PET-OMat-S (machine-learned potential) predicts that TaV2NbO10 (Amm2) (remark: doubtful: the cell and its end members may not have kept one structure) has a Ta$_3$NbO$_{10}$–V$_3$NbO$_{10}$ mixing energy (Amm2 endmembers as reference) of 8.391 meV/atom.